{"formula": "cubic cobalt silicide CoSi2", "sg": "Fm-3m, No. 225", "case": "fluorite lattice, pulled along [221], free to deform laterally and in shear", "xc": "PBEsol", "true stress at 27.5% elongation [GPa]": 31.1}
{"formula": "a shorted capacitor of wurtzite Al0.67Sc0.33N (0001) between Pt(111) electrodes", "case": "8 cation planes thick, ordered alloy with zigzag chains of the rarer cation, fcc Pt strained to fit the film, abrupt single-domain model, with 1/3 N removed for each outermost cation at its top interface, polarized toward the top interface, at the interface that the polarization points away from", "xc": "r2SCAN+rVV10", "remark": "not checked against measurements", "2D density of N(film)···Pt(electrode) close contacts [per nm²]": 10.9, "minimum distance between N in the film and Pt in the electrode [Å]": 2.10, "mean interfacial bond length between film N and electrode Pt [Å]": 2.14, "2D density of Sc(film)···Pt(electrode) close contacts [per nm²]": 14.5, "minimum distance between Sc in the film and Pt in the electrode [Å]": 2.64, "mean interfacial bond length between film Sc and electrode Pt [Å]": 3.29}
{"formula": "bare NiSi (010) substrate (Pnma axes, b < a, c)", "case": "Br atom (bonded to Si, and to Ni of the surface) of intact adsorbed SiBr4, coverage = 0.89/nm2", "xc": "r2SCAN ΔSCF on r2SCAN+rVV10 geometries", "remark": "its lab check passed, but had no case like this; the thin slab distorts; the surface is metastable, as it has a lower form; at best metastable, as a reacted form is lower", "Br 3d5/2 BE (vs. EF, one-point calibration to experiment) [eV]": 70.53}
{"formula": "a-InGaZnO (In:Ga:Zn = 1:3:2)", "case": "Ga atom (bonded to 4 O; 3.05 Å from the defect) at an O vacancy (charge 0; the missing O was bonded to 1 Ga and 3 Zn; nearest metals Zn at 1.4 Å, Ga at 1.6 Å, Zn at 2.0 Å, Zn at 2.0 Å and Ga at 3.1 Å)", "xc": "HSE06 on r2SCAN geometries", "remark": "such values missed their lab check; a learned potential made the glass", "NQCC C_Q for Ga-71 [MHz]": 14.7}
{"formula": "hydrogen-passivated Si(100)-2×1 surface with a single H on every dimer atom", "case": "C atom (in C2H5O; bonded to 2 H, O and C) of reacted MeCHO (turned into C2H5O (with H from the slab, on Si)), coverage = 0.85/nm2", "xc": "HSE06 ΔSCF on r2SCAN+rVV10 geometries", "remark": "not checked against measurements; other products may be lower", "core-level C 1s binding-energy shift (relative to C bonded to H, O and C in gaseous MeCHO) [eV]": -3.26}
{"formula": "α-MoSi2", "sg": "I4/mmm, No. 139", "xc": "r2SCAN with spin–orbit coupling + Boltzmann transport", "remark": "the same calculation in r2SCAN missed its lab check", "ρph along the a axis at 295 K [uOhm cm]": 18.2, "ρc(295 K), phonon-limited [uOhm cm]": 12.2, "direction-averaged phonon-limited resistivity at 295 K [uOhm cm]": 15.7}
{"formula": "the gas-phase dissociative electron attachment e⁻ + PMe2(OtBu) → PMe(OtBu)⁻ + CH3", "xc": "ωB97M-V//ωB97X-D3(BJ)", "remark": "not checked against measurements", "thermochemical threshold Eth(0 K) [eV]": 2.55}
{"formula": "a-Y2Si2O7", "case": "reaction Si-O + H2O → Si-OH + H-O of one molecule with one Si-O bond, for cleavage of one typical Si–O bond of length 1.66 Å, Si center bound to 4 O, departing O bound to 1 Si and 2 Y, angles at O of 99° and 126° to the bond", "xc": "rev-vdW-DF2 on r2SCAN+rVV10 geometries", "remark": "not checked against measurements; a learned potential made the glass; other bonds change too; the search is unsure in glasses with a metal", "pre-reaction complex (PRC) formation energy from the free gas molecule and the empty glass host [eV]": 0.65}
{"formula": "alpha-Al2O3", "sg": "R-3c", "case": "interstitial Fe, charge +3, spin 1/2, about Ci symmetry, nucleus: O with 1 Fe at 1.89 Å and 4 Al at 1.90 to 2.14 Å, 1.89 Å from the atom with the most spin, mean of 2 alike", "xc": "HSE06", "¹⁷O Fermi contact term [MHz]": -0.79, "anisotropic part b of the ¹⁷O hyperfine interaction (A∥ = a_iso + 2b) [MHz]": -2.67, "site spin magnetisation (Voronoi-cell integration) [electrons]": -0.003, "p-orbital spin population in the atom's PAW sphere [electrons]": -0.005}
{"formula": "Cl substituting for Si at the coincidence interface of tetragonal MoSi2(110) with N-terminated TiN(111)", "case": "one solute atom per 0.71 nm², matched at 4:9 surface cells, rotated by 0.1°, TiN strained by 0.9% and 0.6%", "xc": "r2SCAN", "remark": "this method missed its lab check; an idealized interface, with no sites tried inside the TiN; the fracture surfaces are metastable", "Rice-Wang change in work of separation per solute atom, solute on the MoSi2 fracture surface (negative if embrittling) [eV]": -3.24, "change in ideal work of separation per unit area on solute segregation, solute remaining on the MoSi2 surface [J/m^2]": -0.73}
{"formula": "gaseous SnCl4(PMe3)", "case": "name: tetrachloro(trimethylphosphine)tin", "xc": "ωB97M-V//ωB97X-D3(BJ)", "energy change of the cation on relaxation from the neutral geometry (cation consists of weakly bound fragments) [eV]": -1.35, "energy of the relaxed anion relative to the anion at the neutral geometry [eV]": -1.22}
{"formula": "a-InGaZnO (In:Ga:Zn = 1:1:4)", "case": "O atom (bonded to 2 In, 1 Ga and 1 Zn; 2.91 Å from the defect) at interstitial H (charge -1; as H on metal; nearest metals In at 1.8 Å, Ga at 2.4 Å, Zn at 2.6 Å, Zn at 2.7 Å and Ga at 3.3 Å)", "xc": "HSE06 on r2SCAN geometries", "remark": "such values missed their lab check; a learned potential made the glass; usually not the lowest form at this charge", "¹⁷O quadrupole coupling C_Q (eQV_zz/h) [MHz]": -2.91}